Computed values

- 3C-silicon carbide (#216), B–B defect pair (B_{Si}–B_{Si}), 3C polytype, charge -1, spin 1/2, about Cs symmetry, nucleus: Si with 4 C at 1.88 to 1.90 Å, 4.92 Å from the atom with the most spin, mean of 2 alike: DD-PBE0 on HSE06 geometries site spin magnetisation (Voronoi-cell integration) 0.010 electrons
- HfO2/SiO2 on Si0.75Ge0.25(001) strained to Si, Si vacancy with added 2 H (charge 0; 2.5 Å into the Si0.75Ge0.25 from the Si0.75Ge0.25/SiO2 interface at the channel's upper face; nearest its centre are H at 0.9 Å, H at 0.9 Å and Si at 2.3 Å) in a stack: PBEsol on HSE06 geometries (remark: atoms' shifts narrowly missed their lab check; one small model of the interface; the alloy is an ordered stand-in) defect-induced initial-state Si 2p CLS of a single atom at 2.3 Å from the centre of the defect -0.35 eV, defect-induced initial-state Si 2p CLS of a single atom at 2.4 Å from the centre of the defect -0.25 eV, defect-induced initial-state Si 2p CLS of a single atom at 2.5 Å from the centre of the defect 0.26 eV, defect-induced initial-state Si 2p CLS of a single atom at 2.7 Å from the centre of the defect 0.11 eV, defect-induced initial-state Si 2p CLS of a single atom at 3.5 Å from the centre of the defect 0.28 eV, average initial-state Si 2p BE shift due to the defect for 2 atoms 3.7 Å from its center -0.03 eV
- Ge–S oxidation by H2O2(aq) in GeS2 modeled as the GeH2(OH)-SGeH3 cluster, 3 further explicit waters, etchant at 1 mol/L, multistep oxidation: ωB97M-V/C-PCM//B3LYP-D4 (remark: this method missed its lab check; the change with temperature is unreliable; B3LYP-D4 and ωB97M-V disagree, so the saddle may be misplaced; probably too high, as this functional overestimates saddles with a long O-O bond) common logarithm of the transition-state theory (TST) rate per bond per second in 1 molar etchant at 80 °C -11.5
- single interstitial Ni atom in a-La2Hf2O7, charge 0, mean over cells' lowest sites: r²SCAN (remark: a learned potential made the glass) Bader effective charge of Ni, positive for electron loss 0.13 e, total magnetization 0.0 μ_B
- adsorbed MoO2Br2 on Mo(321) with preadsorbed B at 16.2 atoms/nm², 1.11 nm² cell: RPBE//rev-vdW-DF2 (remark: the same calculation in rev-vdW-DF2 missed its lab check on clean surfaces; it may split as it lands; an adsorbed state may be short-lived; the search may have missed a lower arrangement of the layer) change in E_ads with respect to the pristine surface (positive = less strongly bound) 2.49 eV
- O dangling bond attached through one Ge back-bond near the GeO2/Ge(111) interface, 5.3 Å into the amorphous GeO2 from interface 2: HSE06 (remark: one site in one model) net spin moment of the cell at charge -1 0.00 μ_B, shortest interatomic distance from the O atom to a bonded neighbour, Ge, charge state -1 1.741 Å, IAO partial charge on O (charge state -1) -0.86 e
- copper (#225), periodically ordered alloy containing 1 P_Cu per 16 Cu lattice sites, neutral Cu15P cell of symmetry Im-3m, in tension along [110], other stresses relaxed: PBEsol Cauchy stress at 1% tensile strain 1.32 GPa, Cauchy stress at 2.5% tensile strain 2.84 GPa, Cauchy stress at 5% tensile strain 4.34 GPa, Cauchy stress at 6.2% tensile strain 4.63 GPa, Cauchy stress at 7.5% tensile strain 4.72 GPa, Cauchy stress at 8.1% tensile strain 4.63 GPa
- the reactant complex of the gas-phase ligand exchange GaH(C2H5)2 + BH3 → GaH2(C2H5) + BH2CH2CH3, singlet: ωB97X-D3(BJ) scissile Ga–C bond distance 1.96 Å, Ga–C Mayer BO (bond cleaved in the reaction) 1.04, scissile B–H bond distance 1.28 Å, B–H Mayer BO (bond cleaved in the reaction) 0.54, Ga–H distance (bond formed in the reaction) 1.80 Å, Mayer bond order for the gallium–hydrogen bond established in the course of the reaction 0.40